Simulation summary

Crystal; Method; Remark; Result
titanium nitride (001) coating on calcium tungstate (001); r²SCAN+rVV10; this method failed a lab check: a work of adhesion's change between two substrates; "work of separation 0.730 J/m²; work of adhesion (at most twice the metal's surface energy) 0.730 J/m²; contact angle 126 degrees"
P-3m1 titanium ditelluride (0001) on Fm-3m barium sulfide (100); r²SCAN+rVV10; this method failed a lab check: work of separation; work of separation 0.388 J/m²
P3_221 silica(01-11) on P6_3mc cadmium selenide (11-20); r²SCAN+rVV10; -; "work of separation 0.171 J/m²; shortest distance across 2.08 Å; interface dipole 0.102 eV"
Fm-3m lithium bromide (100) on P2_1/m zirconium triselenide (001); r²SCAN+rVV10; -; "work of separation 0.224 J/m²; shortest distance across 3.42 Å; interface dipole 0.137 eV"